Computed values

bare W(110), surface W atom (bonded to 10 W, and to 2 C and Ru of the adsorbate; 0.1 Å above the adsorbate-free surface's top heavy atom) beside intact adsorbed RuCp2, coverage 0.88 per nm²
functional: r2SCAN ΔSCF on r2SCAN+rVV10 geometries
remark: its lab check passed, but had no case like this; partly dissociated, with a bond stretched by over 18%
core-level W 4f7/2 binding-energy shift (relative to the substrate's own line): -0.02 eV
initial-state part of the W 4f7/2 shift (relative to the substrate's own line): 0.14 eV
final-state (screening) part of the W 4f7/2 shift (relative to the substrate's own line): -0.16 eV